Computed values

SevenNet-0 (machine-learned potential) run on Nb₈AsP₇ in Cmm2, No. 35 finished: lowest optical phonon frequency at Γ (imaginary shown as negative) = 69.29 cm⁻¹